DFT results

[derived from the RPA on formation and cohesion (on r2SCAN's orbitals)] Pd7In5 (Immm): RPA formation energy of the compound per In atom = -1.42 eV